{"compound": "HfAu3", "space_group": "Pmmn", "method": "revTPSS", "formation energy [eV per atom]": -0.50}
{"compound": "Ti5Si3", "space_group": "P63/mcm", "method": "LAK", "formation energy [eV per atom]": -0.76, "experimental value": "formation enthalpy -579.8 kJ/mol (298 K)"}
{"compound": "In₂BP₃O₁₂", "space_group": "P6₃/m, hexagonal", "method": "r2SCAN", "formation energy [eV per atom]": -2.32}
{"compound": "perovskite CoKF₃", "space_group": "Pm-3m, cubic", "method": "r²SCAN-L", "formation energy [eV per atom]": -2.44}